Computed values

Task: estimate the r2SCAN-D4//ωB97X-D3(BJ) result for gaseous BCl3(py) (name: trichloro(pyridine)boron) (remark: not checked against measurements).
Answer: IE_v 9.37 eV, ionization energy (adiabatic) 9.19 eV, electron affinity at the fixed neutral geometry 1.01 eV, AEA 1.46 eV and negative-ion vertical detachment energy 1.66 eV

Task: estimate the B2GP-PLYP-D3(BJ)//ωB97X-D3(BJ) result for gaseous RhH2F (name: fluorodihydridorhodium) (remark: not checked against measurements).
Answer: negative-ion vertical detachment energy 2.91 eV

Task: estimate the r2SCAN+rVV10 result for charge-compensated La/Sc co-doped polar orthorhombic Hf0.5Zr0.5O2 (Pca2_1) with La on 6.25% and Sc on 6.25% of cation sites and vacancies on 3.12% of O sites (stress-free, one quasi-random Hf14Zr14La2Sc2O62 cell) (remark: the polar phase is strongly distorted).
Answer: La effective coordination number 7.5, mean La bond length 2.435 Å, Hf effective coordination number 6.6, mean Hf bond length 2.130 Å, Zr effective coordination number 6.5 and mean Zr bond length 2.138 Å

Task: estimate the scalar-relativistic PBE0 result for an isolated Sb⁰–Pb⁰ atom pair (lowest electronic state found, classical scattering by the repulsive part of the potential, by centre-of-mass energy) (remark: not checked against measurements).
Answer: momentum-transfer cross section at 100 eV 5.98 Å², momentum-transfer cross section at 300 eV 3.97 Å², momentum-transfer cross section at 1000 eV 2.32 Å² and momentum-transfer cross section at 3000 eV 1.30 Å²

Task: estimate the HSE06 (partly with r2SCAN force constants) + T-matrix and Boltzmann transport result for Al_Sn in tetragonal rutile SnO2 (charge -1, no free-carrier scattering, 1e20 defects/cm³) (remark: the same calculation in r2SCAN missed its lab check on dopants that give free carriers).
Answer: mean rate of pure mass-difference scattering of phonons by defects at 1.5 THz 0.42 ns⁻¹, mean rate of pure mass-difference scattering of phonons by defects at 2 THz 1.3 ns⁻¹, mean rate of pure mass-difference scattering of phonons by defects at 3 THz 7.4 ns⁻¹, mean rate of pure mass-difference scattering of phonons by defects at 4 THz 27 ns⁻¹, mean rate of pure mass-difference scattering of phonons by defects at 6 THz 59 ns⁻¹ and mean rate of pure mass-difference scattering of phonons by defects at 8 THz 33 ns⁻¹

Task: estimate the r2SCAN+rVV10 result for the reaction Ge2H6(g) → GeH3* + GeH3* (dissociative adsorption) at the two atoms of one dimer (bare Si and bare Si) on otherwise H-covered Si(001)-2×1, with one C atom just under the site (2.36 nm² cell).
Answer: final-state Ge–Si bond length (shorter of the two bonds formed) 2.37 Å and longer of the two new Ge-Si bond distances in the product 2.39 Å

Task: estimate the ωB97M-V//ωB97X-D3(BJ) result for gaseous TeH (name: tellurium monohydride).
Answer: AEA 1.97 eV

Task: estimate the optB88-vdW//rev-vdW-DF2 result for MoOF2 on Mo(111) (remark: the same calculation in rev-vdW-DF2 missed its lab check on binding energies).
Answer: harmonic Gibbs free energy of adsorption at 10 Pa and 200 °C -4.45 eV, harmonic Gibbs free energy of adsorption at 10 Pa and 300 °C -4.15 eV and harmonic Gibbs free energy of adsorption at 10 Pa and 400 °C -3.85 eV

Task: estimate the r2SCAN on HSE06 geometries result for B_Si in sinoite (Si2N2O) (charge 0, spin 1/2, about C1 symmetry, nucleus: O with 2 Si at 1.62 to 1.64 Å, 2.77 Å from the atom with the most spin).
Answer: ¹⁷O quadrupole coupling constant -5.26 MHz and Voronoi spin population of the atom 0.023 electrons

Q: What does r²SCAN give for Ti_i in HfO2 (space group Pca21) (in the lowest form on its migration path) (remark: depends on the cell's size; the supercell may bias an open shell's anisotropy; not checked against measurements)?
A: The lowest eigenvalue of the elastic dipole tensor in charge state +2, with the Fermi level at the VBM (positive for lattice expansion) is 19.6 eV, the median eigenvalue of P_ij for q = +2 and E_F = E_v (positive = lattice expansion) is 20.7 eV and the largest principal elastic dipole component, q = +2, Fermi level referenced to and set at the VBM (positive sign for lattice dilation) is 32.9 eV.

Task: estimate the RPBE//rev-vdW-DF2 result for Rh(MeCp) adsorbed on Rh(111) (remark: the same calculation in rev-vdW-DF2 missed its lab check).
Answer: formation energy relative to Rh(s), CH4(g) and H2(g) 6.88 eV

Q: What does r²SCAN give for oxygen vacancy (V_O) in amorphous indium gallium zinc oxide with In:Ga:Zn = 1:2:1 (mean over O sites bonded to 3 Ga) (remark: a learned potential made the glass; not checked against measurements)?
A: The energy relative to the average O site, charge +2 is 0.25 eV.

Task: estimate the PBEsol on HSE06 geometries result for the V_Si-As_Si complex in low quartz (SiO2) (charge 0, spin 1/2, about C1 symmetry, nucleus: Si with 4 O at 1.60 to 1.61 Å, 4.13 Å from the atom with the most spin) (remark: the isotropic part lacks core polarization).
Answer: isotropic HFCC of ²⁹Si -0.97 MHz and axial component b of the ²⁹Si hyperfine tensor (A∥ = a + 2b) -0.27 MHz

Task: estimate the LDA result for rutile TiO2–HfO2 with (100) superlattice ordering (2 and 2 cation planes in turn, stress-free, space group Pc, the ideal rutile cell's axes) (remark: not checked against measurements; undoped rutile TiO2 comes out much too soft).
Answer: mean Ti polar displacement along the a axis 0.000 Å, mean polar displacement Δ_Ti along b 0.001 Å and mean Ti polar displacement ⟨u_c⟩ 0.189 Å

Task: estimate the scalar-relativistic LDA result for an isolated Be⁰–Tl⁰ atom pair (lowest electronic state found, classical scattering by the repulsive part of the potential, by centre-of-mass energy) (remark: not checked against measurements).
Answer: momentum-transfer cross section at 100 eV 2.66 Å², momentum-transfer cross section at 300 eV 1.49 Å², momentum-transfer cross section at 1000 eV 0.682 Å² and momentum-transfer cross section at 3000 eV 0.299 Å²

Task: estimate the r2SCAN + T-matrix and Boltzmann transport result for Pt_Al in alpha-Al2O3 (space group R-3c) (charge +1, no free-carrier scattering, 1e20 defects/cm³, averaged over directions) (remark: this method missed its lab check on dopants that give free carriers).
Answer: phonon thermal conductivity at 300 K with the defect's mass mismatch but unchanged force constants 27.7 W m⁻¹ K⁻¹

Q: What does HSE06 ΔSCF on r2SCAN geometries give for the Zn_i-Ag_Zn complex in ZnO (charge +1, atom: O with 4 Zn at 1.94 to 2.31 Å and 1 Ag at 2.12 Å, 2.1 Å from the defect) (remark: such values missed their lab check)?
A: The ΔE_B(O 1s) relative to the perfect crystal is -0.14 eV.

Task: estimate the optB88-vdW//r2SCAN+rVV10 result for the reaction Si2H6 → SiH3* + SiH3* on bare Si(100), with buckled dimers (p(2×2)) (1.18 nm² cell) (remark: r2SCAN+rVV10 missed its lab check on barriers; a lower path may exist; an approximate top, which may be no true saddle).
Answer: activation energy from the adsorbed state 0.78 eV and transition-state level, with the zero of energy at the separated reactants 0.10 eV

Task: estimate the r2SCAN on HSE06 geometries result for C on O's site next to interstitial H in monoclinic ZrO2 (space group P21/c) (charge 0, spin 1/2, on the O site with 3 Zr at a mean 2.09 Å, about C1 symmetry, nucleus: C with 1 H at 1.10 Å and 3 Zr at 2.20 to 2.33 Å, part of the defect and with the most spin) (remark: this charge is never the stable one).
Answer: Voronoi spin population of the atom 0.683 electrons

Task: estimate the transition-state theory on HSE06-D3(BJ)//r2SCAN+rVV10 result for Mo(CO)6 adsorbed on a full inhibitor layer of methanesulfonic acid (bound by MeSO3H + NH2* → CH3SO3* + NH3; 3.4 per nm²), less one molecule per cell, on a-Si3N4 with an areal density of 4.3 per nm² for NH2 and 4.3 per nm² for NH (1.16 nm² cell, gas at 10 Pa) (remark: not checked against measurements; one patch of a glass that a learned potential made; the slab has a lower form; with estimated vibrations).
Answer: log10 of the equilibrium fractional coverage by the intact molecule at 250 °C, ignoring reactions -5.9

Task: estimate the RPBE result for a Si dangling bond (backed by two Si and one O) near the interface of SiO2 on Si(001) (model 3) (0.7 Å into the Si from interface 2, total charge 0, reaction: Si• + H2 → Si-H + H) (remark: one path at one site in one model; the released atom ends up bonded, not free; the same calculation in HSE06 missed its lab check).
Answer: relative energy of the initial state (zero: separated neutral dangling bond and H2 gas molecule) 0.85 eV, E_TS − E(DB⁰) − E(H2, gas) 1.21 eV and ΔE_rxn (separated reactants → separated products) 1.44 eV

Q: What does harmonic transition-state theory on RPBE//rev-vdW-DF2 give for RuI3* → RuI2* + I* on Ru(0001)?
A: The base-10 logarithm of the forward reaction rate constant in s⁻¹ at 200 °C is 11.4, the base-10 logarithm of the forward reaction rate constant in s⁻¹ at 300 °C is 11.5, the base-10 logarithm of the forward reaction rate constant in s⁻¹ at 400 °C is 11.6 and the 300 °C reverse rate constant per site at unit coverages, log10(k/s⁻¹) is 8.6.

Task: estimate the ωB97M-V//ωB97X-D3(BJ) result for the gas-phase dissociation SiH(NHMe)⁻ → Si(NHMe) + H⁻ (remark: not checked against measurements; more diffuse functions might bind the anion more; the ion is at best metastable).
Answer: D(0 K) 2.38 eV

Task: estimate the transition-state theory on r2SCAN+rVV10 result for the reaction SiH2Cl2(g) → SiH2Cl* + Cl* (dissociative adsorption) at the two atoms of one dimer (bare Si and bare Si) on Si(001)-(2×1):H with one P atom in the nearest like top-layer position not directly bonded to the reaction site, which is itself not part of the H coverage (no H on P, 2.36 nm² cell) (remark: this method missed its lab check on barriers).
Answer: log₁₀ of the first-order rate constant for reaction from the adsorbed state, in s⁻¹, at 800 °C 11.6 and log₁₀ of the first-order rate constant for reaction from the adsorbed state, in s⁻¹, at 1000 °C 11.6

Task: estimate the r2SCAN+rVV10//rev-vdW-DF2 result for the reaction CoCp(CO)* → Co(CO)* + (Cp)* on Si-terminated CoSi2(111) (remark: this method puts whole depositions too far uphill).
Answer: Δ_rE for separately adsorbed species -0.48 eV

Q: What does r2SCAN+rVV10 give for wz-AlN:Zn,Hf with 16.7% Zn and 16.7% Hf as percentages of all cation sites ((0001) film at -3% biaxial strain, one quasi-random Al32Zn8Hf8N48 cell)?
A: The (Z*_11 + Z*_22)/2 of N, mean, with axis 3 along c is -2.66 e and the average cc component of the Born effective charge tensor of N is -2.80 e.

Q: What does optB88-vdW//rev-vdW-DF2 give for the (10-12) surface of Al5W (space group P6322) (outer planes as cut: Al2/Al2/AlW/Al2 at depths of 0.0/0.5/1.0/1.5 Å) (remark: not checked against measurements)?
A: The work function Φ is 4.41 eV.

Task: estimate the r2SCAN-D4//ωB97X-D3(BJ) result for gas-phase AsH3⁺ formation via e⁻ + AlH2(AsH3) → AlH2 + AsH3⁺ + 2e⁻ (remark: not checked against measurements).
Answer: thermochemical threshold E_th(0 K) 10.24 eV

Task: estimate the r2SCAN+rVV10 result for the reaction Ga-O + H2O → Ga-OH + H-O of one molecule with one Ga-O bond in Ga2O3 (amorphous) (at one 1.84 Å bond picked as typical, with the attacked Ga bonded to 5 O, and the leaving O to 3 Ga at angles of 99° and 129° to the bond) (remark: barely checked against measurements; a learned potential made the glass; other bonds change too; probably about 0.2 eV too low, to judge by coupled cluster on molecules; the search is unsure in glasses with a metal; the attacked bond doesn't fully break).
Answer: E_TS (vs. free gas + empty glass) 0.99 eV

Task: estimate the LDA result for orthorhombic antipolar Hf0.5Zr0.5O2 (space group No. 61, Pbca) containing cerium on 6.25% of its cation sites (clamped to the polar phase's (111) plane at +2% biaxial strain, in its own lowest orientation, one quasi-random Hf15Zr15Ce2O64 cell) (remark: not checked against measurements).
Answer: pseudocubic lattice parameter, shortest axis 5.054 Å, intermediate edge length of the pseudocubic cell 5.076 Å and maximum pseudocubic lattice parameter 5.248 Å

Q: What does r²SCAN give for nitrogen substituting for oxygen in amorphous indium gallium oxide with In:Ga = 1:2 (mean over sites, Fermi level at the conduction band minimum, against ½N2 and ½O2) (remark: a learned potential made the glass; not checked against measurements, and a related check on crystals missed)?
A: The energy of formation for charge state +1 is 5.53 eV and the energy of formation for charge state -1 is 3.81 eV.

Q: What does r²SCAN give for an In atom (bonded to 6 O; 3.35 Å from the defect) at an O vacancy holding one H (charge +1; as H on metal; the missing O was bonded to 3 In; nearest metals In at 1.6 Å, In at 2.2 Å, In at 2.4 Å, In at 3.1 Å and In at 3.8 Å) in amorphous In2O3 (remark: such values missed their lab check, which had only other elements; a learned potential made the glass; includes a lasting rearrangement of the glass)?
A: The nuclear quadrupole interaction constant C_Q(¹¹⁵In) is 231 MHz and the quadrupolar asymmetry is 0.33.